According to optB88-vdW, AuAg9In2 in #65 (+1.6% strain applied along the [100] axis) has a DOS within ~0.4 eV of EF of 0.299 states/eV per atom and an axial stress under uniaxial loading (tensile positive) of 1.428 GPa.